First-principles data

According to WC, the (110) surface of Al2CS (space group I-42d) (5.3 Å film) (remark: doubtful: it includes the strain energy of another functional's geometry) has a surface energy σ of 1.63 J m-2.